{"formula": "Pb₅Se₂I₆", "sg": "No. 12", "xc": "rev-vdW-DF2", "average volume per atom [Å³/atom]": 37}